Compound	Space group	System	Method	Volume [Å³/atom]
Al3 Co4 Nb1	I4/mmm, tetragonal	(001)-plane biaxial strain: +1%	PBEsol	12.2
Hf1 Sn4 Ti1 Zr4	P4/m, tetragonal	-	PET-OMat-S (machine-learned potential)	22.4
Ga1 Si1 Zr4	I422, tetragonal	3 GPa	optPBE-vdW	19.6
Cu5 Ti1	F-43m, cubic	+1% [110] uniaxial strain	r²SCAN+D3(BJ)	12.3